LaIn₂Pb in P4/mmm by DFT (r2SCAN) -> states at the Fermi level per eV per atom of its element (La 5d) 0.57, states at the Fermi level per eV per atom of its element (La 4f) 0.15, states at the Fermi level per eV per atom of its element (In 5s) 0.088, states at the Fermi level per eV per atom of its element (In 5p) 0.38, states at the Fermi level per eV per atom of its element (Pb 6s) 0.067, states at the Fermi level per eV per atom of its element (Pb 6p) 0.30